Relaxed structures from a DFT study of these cases:
- an O vacancy with added NH near the interface of amorphous HfO2 on amorphous Al2O3
- an O vacancy near the interface of amorphous HfO2 on amorphous Al2O3

They can include metastable forms and reference structures, such as a clean host or a free molecule. Learned potentials proposed many of the starting structures, and made any amorphous part.

A periodic cell (Al52HHf40NO157, charge +2), relaxed in r2SCAN:
251
Lattice="11 0 0 0 11 0 0 0 23.3476" pbc="T T T"
Al 3.32 7.162 0.031
O 0.765 4.514 0.137
Hf 0.078 6.559 0.207
Hf 1.19 9.492 0.349
O 2.428 0.164 0.542
Hf 4.702 2.312 0.452
O 9.684 3.106 0.524
O 3.778 5.451 0.532
O 7.134 7.255 0.646
Hf 8.183 1.863 0.818
Hf 4.54 9.995 0.952
O 10.104 8.244 1.127
Hf 8.112 8.937 1.077
O 1.739 7.592 1.212
O 4.442 7.819 1.327
O 8.595 10.987 1.447
O 7.537 4.974 1.582
O 0.976 1.925 1.666
Hf 5.425 5.817 1.798
O 6.336 9.805 1.774
O 4.451 1.142 2.006
O 5.106 3.761 1.958
O 10.282 5.715 2.042
Hf 0.103 3.766 2.116
O 0.93 9.806 2.376
Hf 2.341 0.68 2.717
O 7.116 1.782 2.664
O 3.494 9.929 2.662
O 1.734 4.377 2.943
Hf 3.004 7.992 3.083
Hf 10.806 8.131 3.091
O 8.475 9.015 3.139
Hf 8.476 5.269 3.333
Hf 7.384 10.864 3.318
O 4.045 6.291 3.367
O 9.578 3.489 3.512
O 6.663 6.484 3.468
Hf 5.271 2.605 3.663
O 1.353 7.017 3.721
O 3.443 1.794 4.077
O 9.491 6.947 4.184
O 7.106 3.99 4.32
O 8.953 0.496 4.447
O 1.231 0.786 4.399
Hf 2.583 5.171 4.499
O 4.488 4.214 4.56
Hf 7.536 7.978 4.716
O 6.4 9.762 4.736
O 10.868 9.021 4.92
Hf 8.407 2.465 4.978
O 3.259 8.457 4.999
O 6.442 1.594 5.185
Hf 5.782 5.595 5.396
Hf 10.741 10.985 5.398
O 1.876 3.503 5.469
O 7.837 6.054 5.672
O 5.832 7.589 5.848
O 4.156 0.209 6.04
Hf 2.577 1.535 5.985
O 10.271 1.964 6.083
O 1.397 6.051 6.113
Hf 10.505 7.159 6.119
Hf 4.675 9.263 6.054
O 10.14 5.107 6.19
O 8.635 8.633 6.225
O 3.949 5.773 6.534
O 4.207 2.699 6.702
O 1.38 10.909 6.788
O 8.229 3.164 6.858
Hf 0.829 4.156 7.006
Hf 5.61 1.267 7.178
O 6.287 4.908 7.249
Hf 8.383 5.088 7.402
O 0.889 8.136 7.395
O 9.876 10.622 7.376
O 7.703 0.849 7.567
Hf 7.897 9.856 7.583
Hf 2.59 6.986 7.661
O 5.877 10.147 7.688
O 1.593 2.345 7.755
O 9.509 6.931 7.891
O 3.75 8.688 7.891
Hf 9.469 1.76 7.974
Hf 4.516 4.239 7.971
O 10.271 3.767 8.342
O 2.217 4.993 8.304
Hf 0.589 9.91 8.324
O 3.87 0.821 8.597
O 5.849 2.692 8.733
O 10.959 0.802 9.358
O 8.385 9.32 9.402
O 3.482 3.194 9.547
O 8.387 5.363 9.523
Hf 4.271 10.071 9.491
Hf 2.101 1.566 9.566
O 4.591 5.628 9.556
O 2.044 10.366 9.676
O 2.511 7.032 9.758
O 8.933 2.265 9.914
Hf 9.357 7.362 9.874
O 0.027 8.576 9.953
O 5.773 8.621 10.066
Hf 9.827 4.114 10.23
O 5.831 0.191 10.419
Hf 2.745 4.952 10.433
O 1.043 3.833 10.524
Hf 5.119 2.259 10.559
Hf 4.508 7.259 10.785
O 10.409 6.017 10.987
Hf 7.186 9.784 11.064
O 3.493 1.17 11.153
O 3.5 9.03 11.193
Hf 10.123 1.007 11.268
H 7.559 3.133 11.361
Hf 1.405 9.011 11.405
O 8.279 7.889 11.486
O 1.129 1.524 11.627
N 6.63 3.316 11.743
O 8.236 0.382 11.815
O 4.226 3.903 11.781
O 10.081 3.014 11.993
O 3.183 6.231 12.052
O 5.968 6.459 12.084
O 10.912 10.208 12.071
Al 0.848 3.275 12.228
Al 2.652 1.215 12.713
O 6.46 2.166 12.691
Al 5.415 4.87 12.675
Al 10.645 6.21 12.713
O 0.902 7.528 12.833
Al 7.353 7.293 12.89
O 6.745 9.121 12.954
O 0.745 4.882 13.103
O 2.052 10.47 13.243
O 8.91 6.014 13.344
Al 8.111 1.363 13.365
O 2.124 2.872 13.422
O 4.181 0.702 13.629
O 9.874 0.908 13.606
Al 2.44 6.755 13.564
Al 0.285 10.74 13.879
O 3.431 8.186 14.028
O 6.534 4.482 14.059
Al 5.532 1.617 14.189
Al 8.263 4.567 14.245
O 8.627 2.864 14.263
O 4.483 5.69 14.32
Al 3.547 10.039 14.267
O 6.934 0.527 14.465
Al 6.758 9.742 14.614
Al 1.537 4.134 14.696
O 6.751 7.28 14.692
Al 10.235 2.177 14.946
Al 4.845 7.46 14.923
O 0.823 1.197 14.991
O 2.008 5.884 15.083
O 5.123 9.479 15.24
O 10.727 9.674 15.175
O 10.816 3.883 15.335
Al 5.338 4.536 15.352
O 5.162 2.726 15.541
O 8.134 9.232 15.611
O 3.099 10.867 15.787
O 8.401 5.238 15.895
Al 8.145 7.388 15.924
O 2.393 3.243 16.014
Al 2.195 1.384 16.061
O 9.944 7.122 16.114
O 9.552 1.245 16.282
Al 9.259 10.437 16.374
Al 10.245 5.241 16.47
Al 0.038 8.494 16.468
O 4.28 7.207 16.588
Al 2.318 6.303 16.825
O 5.844 4.917 16.999
Al 4.294 10.306 17.035
O 1.615 7.967 17.127
Al 5.509 2.322 17.305
O 7.231 2.871 17.424
Al 7.629 4.702 17.435
O 0.729 5.565 17.359
O 5.367 0.634 17.541
O 7.325 7.168 17.49
O 7.995 0.001 17.634
Al 8.506 1.676 17.604
O 10.323 9.712 17.613
O 2.552 1.573 17.758
Al 2.547 3.407 17.809
Al 5.559 7.56 17.772
O 3.19 5.179 17.934
O 9.587 4.426 17.969
O 5.452 9.266 17.956
O 2.915 10.092 18.206
O 4.41 3.162 18.481
Al 4.884 4.974 18.552
Al 6.722 10.33 18.637
Al 2.079 8.678 18.695
O 1.157 3.547 18.935
Al 0.175 5.055 19.034
O 9.151 2.082 19.159
O 7.623 5.171 19.15
O 5.297 6.6 19.193
Al 10.665 10.399 19.225
Al 2.67 0.525 19.271
Al 7.966 7.052 19.299
O 0.833 0.663 19.51
O 9.686 6.979 19.503
O 7.537 8.924 19.476
Al 8.828 3.873 19.636
O 0.657 9.023 19.674
O 3.043 7.939 19.941
O 1.094 6.286 19.97
O 6.682 0.461 20.109
Al 0.967 2.318 20.198
O 2.72 2.002 20.318
O 5.339 4.465 20.322
Al 3.951 3.217 20.442
O 9.438 10.795 20.396
Al 8.257 1.291 20.544
Al 10.981 7.596 20.455
O 3.777 10.661 20.536
O 10.291 4.255 20.556
Al 2.674 6.334 20.786
O 7.834 3.064 20.879
Al 5.728 6.132 21.016
O 7.251 7.048 21.029
O 2.955 4.552 21.122
Al 7.226 8.797 21.203
Al 3.966 8.905 21.152
Al 5.273 0.337 21.273
O 5.063 2.27 21.447
O 5.636 9.408 21.594
Al 6.385 3.517 21.67
O 4.312 6.99 21.723
O 0.464 2.414 21.911
Al 9.552 10.655 22.145
O 0.095 8.113 22.162
O 8.497 1.046 22.318
Al 10.389 3.876 22.356
O 6.4 5.133 22.442
O 1.949 6.364 22.443
O 8.398 9.331 22.427
O 9.464 5.554 22.719
O 3.104 8.968 22.794
Al 2.518 4.57 22.91
O 0.097 10.966 22.893
O 5.181 0.427 23.045
O 2.827 2.805 23.233
Al 1.346 1.545 23.272
O 6.636 2.746 23.315
Al 7.809 5.751 23.328

A periodic cell (Al52HHf40NO157, charge +2), relaxed in r2SCAN:
251
Lattice="11 0 0 0 11 0 0 0 23.3476" pbc="T T T"
Al 3.311 7.164 0.062
O 0.763 4.511 0.168
Hf 0.063 6.553 0.274
Hf 1.207 9.501 0.335
Hf 4.707 2.274 0.442
O 2.444 0.165 0.545
O 9.679 3.09 0.527
O 3.763 5.458 0.562
O 7.1 7.248 0.637
Hf 8.183 1.841 0.793
Hf 4.521 9.986 1.017
Hf 8.062 8.937 1.067
O 1.733 7.619 1.243
O 10.039 8.22 1.159
O 4.421 7.823 1.374
O 8.598 10.977 1.455
O 7.503 4.988 1.598
O 0.989 1.932 1.674
Hf 5.412 5.817 1.815
O 6.326 9.81 1.82
O 5.088 3.741 1.941
O 4.432 1.118 2.022
O 10.21 5.633 2.029
Hf 0.073 3.75 2.143
O 0.866 9.933 2.334
O 7.095 1.768 2.621
Hf 2.341 0.706 2.742
O 3.437 9.909 2.73
O 1.684 4.407 2.995
Hf 10.684 8.408 3.124
Hf 2.935 7.976 3.157
O 8.488 9.069 3.161
Hf 8.492 5.302 3.34
Hf 7.414 10.897 3.349
O 3.978 6.275 3.391
O 9.561 3.497 3.545
O 6.62 6.5 3.465
Hf 5.303 2.588 3.632
O 1.176 7.24 3.789
O 3.483 1.8 4.127
O 9.492 7.022 4.163
O 7.083 3.978 4.302
O 1.263 0.852 4.429
O 8.984 0.57 4.491
Hf 2.641 5.058 4.549
O 4.521 4.181 4.56
Hf 7.538 7.98 4.723
O 6.357 9.765 4.699
Hf 8.397 2.518 5.021
O 10.801 9.184 4.999
O 3.275 8.389 5.109
O 6.46 1.581 5.163
Hf 5.806 5.576 5.397
Hf 10.777 0.134 5.484
O 1.862 3.499 5.568
O 7.858 6.025 5.564
O 5.827 7.571 5.867
Hf 10.743 7.21 6.01
Hf 4.729 9.3 6.044
Hf 2.633 1.615 6.054
O 10.214 5.127 6.095
O 1.503 6.052 6.051
O 4.184 0.255 6.164
O 10.375 2.098 6.18
O 8.556 8.67 6.242
O 3.958 5.638 6.555
O 1.444 0.056 6.833
O 4.316 2.784 6.81
O 8.228 3.233 6.857
Hf 0.727 4.171 7.089
Hf 5.697 1.307 7.204
O 6.395 5.028 7.287
Hf 8.506 5.194 7.338
O 1.075 8.226 7.313
O 9.95 10.66 7.445
O 7.772 0.886 7.465
Hf 2.741 6.975 7.538
Hf 7.97 9.896 7.609
O 5.929 10.179 7.7
O 9.733 6.976 7.774
O 1.767 2.514 7.897
O 3.792 8.717 7.913
Hf 9.493 1.821 8.04
Hf 4.781 4.235 8.123
O 1.709 5.393 8.441
Hf 0.711 9.962 8.359
O 10.1 3.861 8.475
O 4.065 0.995 8.82
O 6.049 2.706 8.785
O 4.193 6.045 9.215
O 8.257 5.64 9.346
O 0.079 0.897 9.38
O 8.46 9.276 9.392
Hf 4.367 10.09 9.435
Hf 2.198 1.732 9.72
O 2.175 10.444 9.71
O 3.752 3.539 9.796
Hf 9.467 7.347 9.789
O 8.841 2.09 9.922
O 0.112 8.622 9.887
O 5.826 8.576 10.019
Hf 2.499 5.154 10.276
O 5.939 0.122 10.42
Hf 9.125 4.083 10.386
O 2.362 7.248 10.398
O 1.348 3.564 10.507
Hf 5.394 2.12 10.661
Hf 4.5 7.363 10.833
O 10.356 5.849 10.91
Hf 7.298 9.685 11.068
O 3.687 9.179 11.244
Hf 10.163 0.972 11.271
O 3.605 1.5 11.332
O 5.869 4.183 11.327
Hf 1.532 8.98 11.395
N 7.321 4.048 11.463
O 8.392 7.83 11.45
O 8.276 0.308 11.777
O 1.152 1.43 11.768
O 10.143 3.033 11.903
O 10.905 10.135 12.037
O 3.543 5.706 12.117
Al 0.906 3.253 12.181
H 7.36 3.324 12.177
O 5.935 6.745 12.204
O 6.307 1.905 12.649
Al 10.671 6.162 12.62
Al 2.658 1.196 12.82
Al 5.282 5.217 12.781
O 0.978 7.431 12.781
Al 7.489 7.319 12.916
O 0.862 4.894 13
O 6.975 9.123 12.996
O 2.057 10.344 13.221
Al 8.009 1.278 13.308
O 2.238 2.927 13.396
O 8.979 6.033 13.365
Al 2.455 6.551 13.5
O 9.839 0.862 13.574
O 4.107 0.606 13.759
Al 0.264 10.668 13.809
O 3.447 8.026 13.913
O 6.509 4.498 13.951
Al 5.544 1.472 14.179
O 8.586 2.828 14.166
Al 8.247 4.55 14.162
Al 3.518 9.913 14.27
O 4.506 5.657 14.427
O 6.977 0.444 14.574
Al 1.569 4.051 14.7
O 6.794 7.252 14.714
Al 6.803 9.67 14.659
O 0.865 1.16 14.871
Al 10.206 2.133 14.86
Al 4.861 7.445 14.93
O 2.033 5.786 15.075
O 5.121 9.359 15.145
O 10.817 3.842 15.245
O 10.724 9.645 15.161
Al 5.415 4.441 15.34
O 5.22 2.655 15.52
O 8.152 9.175 15.694
O 3.026 10.685 15.829
O 8.399 5.164 15.855
Al 8.161 7.341 15.947
O 2.379 3.131 16.016
Al 2.171 1.267 16.057
O 9.951 7.071 16.132
O 9.602 1.236 16.263
Al 10.249 5.186 16.429
Al 9.28 10.42 16.367
Al 0.04 8.459 16.457
O 4.258 7.188 16.592
Al 2.332 6.25 16.81
O 5.857 4.864 16.992
O 1.607 7.911 17.134
Al 4.235 10.261 17.105
Al 5.533 2.266 17.294
O 0.735 5.503 17.329
O 7.25 2.832 17.432
Al 7.646 4.671 17.429
O 5.355 0.578 17.533
O 7.322 7.09 17.499
O 8.022 -0.001 17.635
Al 8.553 1.666 17.591
O 10.355 9.698 17.604
O 2.537 1.481 17.759
Al 2.552 3.325 17.801
Al 5.552 7.509 17.769
O 9.585 4.39 17.946
O 3.191 5.108 17.909
O 5.459 9.222 17.928
O 2.894 10.032 18.28
O 4.415 3.097 18.468
Al 4.88 4.915 18.536
Al 6.729 10.306 18.606
Al 2.048 8.609 18.718
O 1.153 3.502 18.922
Al 0.184 5.022 19.014
O 9.182 2.052 19.162
O 7.628 5.128 19.154
O 5.272 6.549 19.186
Al 10.66 10.359 19.231
Al 2.645 0.483 19.315
Al 7.969 7.007 19.297
O 7.545 8.894 19.446
O 9.685 6.935 19.521
O 0.816 0.628 19.552
Al 8.832 3.837 19.635
O 0.633 8.976 19.697
O 1.096 6.254 19.971
O 3.032 7.908 19.971
O 6.675 0.429 20.096
Al 0.943 2.301 20.207
O 2.702 1.986 20.321
O 5.325 4.424 20.318
O 9.421 10.749 20.391
Al 8.254 1.254 20.526
Al 3.937 3.19 20.459
Al 10.968 7.549 20.489
O 10.297 4.224 20.555
O 3.76 10.645 20.575
Al 2.668 6.312 20.815
O 7.822 3.02 20.86
Al 5.716 6.104 21.009
O 7.236 7.029 21.012
O 2.952 4.534 21.151
Al 7.229 8.778 21.172
Al 3.966 8.881 21.166
Al 5.279 0.296 21.284
O 5.051 2.235 21.464
O 5.642 9.385 21.56
Al 6.382 3.49 21.657
O 4.314 6.97 21.745
O 0.471 2.414 21.93
Al 9.554 10.624 22.138
O 0.082 8.095 22.197
O 8.498 1.017 22.305
Al 10.395 3.879 22.368
O 6.409 5.107 22.423
O 8.378 9.313 22.429
O 1.938 6.362 22.47
O 9.463 5.552 22.726
O 3.118 8.962 22.815
Al 2.514 4.567 22.937
O 0.101 10.955 22.875
O 5.195 0.378 23.067
O 2.837 2.801 23.249
Al 1.36 1.551 23.281
O 6.633 2.73 23.306
Al 7.798 5.737 23.335

A periodic cell (Al52HHf40NO157, charge +3, net moment 1 μB), relaxed in r2SCAN:
251
Lattice="11 0 0 0 11 0 0 0 23.3476" pbc="T T T"
Al 7.838 5.701 0.003
Al 3.379 7.119 0.045
O 0.803 4.482 0.166
Hf 0.117 6.518 0.253
Hf 4.718 2.249 0.449
Hf 1.23 9.457 0.366
O 9.695 3.062 0.526
O 3.828 5.402 0.548
O 2.452 0.129 0.568
O 7.188 7.238 0.6
Hf 8.197 1.814 0.82
Hf 4.558 9.964 0.997
Hf 8.148 8.902 1.089
O 1.808 7.569 1.203
O 10.138 8.204 1.165
O 4.475 7.744 1.399
O 8.632 10.953 1.479
O 7.505 4.952 1.608
O 0.997 1.898 1.682
O 6.366 9.768 1.782
Hf 5.435 5.758 1.852
O 4.464 1.085 2.029
O 5.075 3.712 2.029
Hf 0.088 3.73 2.149
O 10.239 5.642 2.052
O 0.923 9.805 2.389
O 7.088 1.723 2.639
Hf 2.316 0.637 2.749
O 3.485 9.868 2.692
O 1.686 4.366 3.006
Hf 3.016 7.911 3.084
Hf 10.766 8.186 3.155
O 8.489 8.983 3.172
Hf 7.413 10.832 3.337
Hf 8.459 5.245 3.367
O 9.544 3.46 3.549
O 4.048 6.158 3.469
O 6.649 6.466 3.488
Hf 5.271 2.505 3.643
O 1.313 7.03 3.691
O 3.413 1.786 4.091
O 9.472 6.927 4.226
O 7.035 3.953 4.33
O 1.197 0.823 4.429
O 8.946 0.51 4.493
Hf 2.499 5.163 4.585
O 4.423 4.084 4.736
Hf 7.498 7.922 4.731
O 6.383 9.717 4.729
Hf 8.374 2.472 5.027
O 3.23 8.389 5.002
O 10.829 9.065 4.976
O 6.433 1.529 5.148
Hf 10.72 0.031 5.469
O 1.796 3.52 5.536
Hf 5.717 5.562 5.561
O 7.762 5.992 5.705
O 5.765 7.556 5.866
O 4.111 0.227 6.015
Hf 2.53 1.594 6.019
Hf 4.63 9.269 6.01
O 1.343 6.085 6.086
O 10.235 2.028 6.173
O 10.057 5.12 6.184
Hf 10.487 7.204 6.179
O 8.605 8.557 6.262
O 3.845 5.679 6.646
O 4.269 2.842 6.723
O 1.371 0.007 6.814
O 8.104 3.182 6.882
Hf 0.645 4.18 7.047
Hf 5.626 1.204 7.104
O 0.863 8.202 7.402
O 9.87 10.603 7.42
O 7.693 0.812 7.484
O 6.292 5.058 7.469
Hf 8.377 5.101 7.472
Hf 7.895 9.822 7.586
O 5.849 10.129 7.64
Hf 2.572 6.976 7.685
O 1.568 2.455 7.807
O 3.666 8.741 7.841
O 9.506 6.874 7.967
Hf 9.381 1.784 8.057
O 10.044 3.84 8.436
Hf 4.721 4.192 8.386
Hf 0.646 9.975 8.377
O 1.433 5.418 8.459
O 3.8 0.866 8.552
O 5.832 2.441 8.694
O 4.044 6.013 9.265
O 10.941 0.854 9.365
O 8.354 9.271 9.39
Hf 4.255 10.031 9.395
Hf 2.175 1.72 9.594
O 3.179 3.578 9.619
O 8.162 5.451 9.657
O 2.11 10.423 9.744
Hf 9.469 7.452 9.913
O 8.769 2.237 9.96
O 2.226 7.387 10.005
O 5.721 8.551 9.972
O 10.977 8.749 9.972
O 5.868 0.079 10.327
Hf 2.19 5.271 10.318
O 5.661 4.135 10.396
O 0.825 3.764 10.538
Hf 9.69 4.017 10.459
Hf 5.555 2.055 10.717
Al 6.896 5.201 10.929
Hf 4.431 7.257 10.86
O 10.468 6.021 10.996
Hf 7.167 9.642 11.07
O 3.706 1.579 11.192
Hf 10.168 0.818 11.296
O 3.627 9.094 11.254
Hf 1.527 8.959 11.422
O 8.35 7.884 11.514
O 1.262 1.45 11.587
O 8.245 0.254 11.769
O 6.158 6.551 11.804
O 10.141 2.731 12.043
O 3.205 5.981 12.008
N 8.052 4.302 12.071
O 10.949 10.132 12.13
Al 0.873 3.165 12.231
H 7.544 3.43 12.236
O 6.444 2.073 12.581
Al 2.747 1.224 12.692
Al 10.742 6.269 12.761
O 1.095 7.457 12.816
Al 7.402 7.273 12.974
O 6.737 9.076 12.973
O 0.636 4.764 13.085
O 2.097 10.467 13.199
Al 8.107 1.308 13.324
O 2.244 2.911 13.356
O 9.075 6.3 13.529
O 4.229 0.634 13.596
Al 2.735 6.616 13.637
O 9.824 0.777 13.66
O 6.7 4.833 13.909
Al 0.325 10.707 13.889
Al 8.403 4.584 14.038
O 3.513 8.218 13.987
Al 5.601 1.563 14.091
Al 3.555 10.036 14.249
O 8.609 2.816 14.29
O 6.978 0.479 14.474
O 4.34 5.908 14.463
Al 6.799 9.709 14.643
Al 1.515 4.088 14.68
O 6.735 7.351 14.752
O 0.841 1.235 14.895
Al 10.196 2.136 14.929
Al 5.378 4.632 15.009
Al 4.865 7.563 15.031
O 1.914 5.847 15.077
O 10.816 9.669 15.224
O 5.223 2.833 15.285
O 5.151 9.507 15.305
O 10.805 3.849 15.362
O 8.217 9.208 15.587
O 8.469 5.223 15.845
O 3.042 10.816 15.763
Al 8.2 7.367 15.893
Al 2.178 1.349 16.041
O 2.391 3.209 15.992
O 9.98 7.125 16.198
O 9.617 1.218 16.32
Al 10.258 5.267 16.424
Al 9.325 10.416 16.351
Al 0.078 8.489 16.511
O 4.301 7.35 16.7
O 5.805 4.894 16.821
Al 2.264 6.271 16.81
Al 4.349 10.312 16.975
Al 5.468 2.417 17.072
Al 7.534 4.619 17.218
O 1.634 7.933 17.16
O 5.276 0.753 17.263
O 7.223 2.845 17.302
O 0.701 5.537 17.391
Al 8.457 1.623 17.546
O 7.374 7.202 17.498
O 10.349 9.707 17.647
O 7.993 10.951 17.591
O 2.474 1.553 17.748
Al 2.521 3.384 17.786
Al 5.614 7.639 17.822
O 3.155 5.184 17.901
O 9.613 4.415 18.013
O 5.54 9.354 18.045
O 2.991 10.076 18.198
O 4.409 3.183 18.378
Al 4.857 4.991 18.395
Al 2.164 8.66 18.695
Al 6.894 10.241 18.719
O 1.153 3.554 18.961
O 7.799 5.092 18.952
O 9.109 2.031 19.106
Al 0.198 5.1 19.097
Al 2.723 0.508 19.248
O 5.359 6.542 19.152
Al 8.106 7.073 19.231
Al 10.734 10.388 19.244
O 9.813 6.864 19.502
O 7.736 8.891 19.525
O 0.899 0.637 19.577
Al 8.896 3.756 19.637
O 0.724 8.998 19.682
O 1.185 6.265 20.012
O 3.12 7.919 19.953
O 6.727 0.435 20.089
Al 1.058 2.303 20.215
O 5.493 4.408 20.22
O 2.812 2.011 20.263
Al 4.066 3.203 20.358
O 9.497 10.8 20.409
Al 8.291 1.249 20.547
Al 0.074 7.573 20.48
O 10.307 4.233 20.577
O 3.809 10.642 20.558
Al 2.768 6.311 20.803
O 7.904 3.031 20.91
O 7.321 6.952 20.92
Al 5.775 6.071 20.975
O 3.1 4.532 21.121
Al 7.304 8.692 21.231
Al 4.029 8.892 21.159
Al 5.318 0.304 21.262
O 5.121 2.24 21.433
O 5.722 9.366 21.534
Al 6.437 3.478 21.675
O 4.39 6.953 21.728
O 0.518 2.399 21.919
O 0.155 8.075 22.194
Al 9.589 10.626 22.155
O 8.484 0.983 22.331
Al 10.422 3.852 22.375
O 6.451 5.099 22.415
O 8.468 9.272 22.436
O 2.012 6.313 22.454
O 9.501 5.526 22.746
O 3.196 8.934 22.826
Al 2.568 4.531 22.904
O 0.127 10.938 22.915
O 5.189 0.374 23.045
O 2.859 2.764 23.237
Al 1.369 1.513 23.291
O 6.641 2.728 23.341
